Calculated properties

Ag2SrSeTe in P3m1; GW (G0W0 from r2SCAN); computed widest gap near the Fermi level: 1.178 eV; computed gap between filled and empty levels: 1.178 eV
AlFe3Hf2 in P6_3/mmc, Hf-site Zr, sublattice concentration 1/12; DFT-PBEsol; density of states within about 0.4 eV of the Fermi level: 0.668 states/eV per atom; spin polarisation near the Fermi level: 4.39 %; net spin moment of the cell: 20.03 μB; largest spin moment on one atom: 1.441 μB
Ga2Ni4Y2Sr(010) surface in C2/m, 6.1 Å slab; MACE-MPA-0 (machine-learned potential); surface energy: 1.17 J/m2
AuKSeS in I4/m; MACE-MPA-0 (machine-learned potential); bulk modulus: 19 GPa
PtSc6Te2 in P31m, neutral native Sc interstitial, 27-atom supercell; DFT-r2SCAN; largest shift of a host atom: 1.093 Å
Nb2RuPd5 in Pbam, neutral O interstitial, 32-atom cell, from the pure elements; r2SCAN+D3(BJ)-ATM; formation energy: -0.83 eV
CoFe2Mn3, (010) slab, approximately 8 Å thick, indexed in the unit cell of the ordered structure; DFT-r2SCAN (remark: doubtful); work function: 4.74 eV
AlCo2Mn, (110) slab, slab thickness of about 10 Å; DFT-r2SCAN; density of states within about 0.2 eV of the Fermi level: 0.531 states/eV per atom; spin polarisation near the Fermi level: -4.87 %; largest spin moment on one atom: 3.477 μB
NiPd3Co2(11-20) surface in P3m1, 5.3 Å slab; PET-OMat-S (machine-learned potential); surface energy: 1.74 J/m2
Sc4Pd2AgIn in R-3m, (10-10) surface, 4.1 Å film; r2SCAN+rVV10; density of states within about 0.2 eV of the Fermi level: 1.082 states/eV per atom
Ba2NiF6, (0001) film, about 9 Å thick (on the ordered crystal's own axes); TASK; electron affinity: 0.77 eV
BaSr2Zn in P4mm, (110) surface, 5.7 Å film; DFT-HSE06 (remark: doubtful: it includes the strain energy of another functional's geometry); surface energy: 0.36 J/m2
MnPd4 in I4/m; PET-OMat-S (machine-learned potential) (remark: not the ground state); volume: 15.2 Å³/atom
Au4Y2Mg3(10-10) surface in P-3m1, 4.1 Å slab; DFT-HSE06; computed band gap: 0.00 eV
Sc3InS in Pm-3m, neutral H interstitial, 40-atom cell; DFT-r2SCAN; density of states within about 0.4 eV of the Fermi level: 0.574 states/eV per atom
Hg2PdRb2Cl8 in C2/m, neutral antisite Pd on the Hg sublattice, 26-atom host supercell, chemical potentials taken from the elemental phases; DFT-PBEsol; formation energy: 0.75 eV
La6GeTe5 in C2/m, Te-site Se (site 3 of 3), sublattice concentration 1/15; DFT-HSE06; density of states within about 0.4 eV of the Fermi level: 0.422 states/eV per atom
Ag6Pt7 in R-3m; DFT-r2SCAN; volume: 17.1 Å³/atom
AgAuTa(110) surface in P4/nmm, 8.1 Å slab; DFT-r2SCAN; density of states within about 0.2 eV of the Fermi level: 0.632 states/eV per atom
WNbTa6C8 in Immm, neutral antisite Nb on the Ta sublattice (site 2 of 3), 32-atom host supercell, chemical potentials taken from the elemental phases; DFT (LDA) (remark: doubtful: it includes the strain energy of another functional's geometry); formation energy: 0.09 eV
PdRu3Ti8 in P4/mmm, neutral vacant Ru site (site 2 of 2), 48-atom supercell; DFT-r2SCAN; mean outward shift of the defect site's first shell of neighbours: -0.009 Å; largest shift of a host atom: 0.082 Å
B6PAs3Sb2 in P3m1, As-site Se (site 1 of 3), sublattice concentration 1/12; DFT (LDA) (remark: doubtful: it includes the strain energy of another functional's geometry); substitution energy: 1.49 eV
1T-NbS2 in P-3m1, Zn substituting for Nb, 25% Zn; r2SCAN+D3(BJ); density of states within about 0.4 eV of the Fermi level: 0.328 states/eV per atom
CuPt3(110) surface in P4/mmm, 7.7 Å slab; DFT-r2SCAN; mean distance to the nearest neighbour: 2.638 Å; distance between the film's outermost nuclei: 5.728 Å; shortest distance between two atoms: 2.604 Å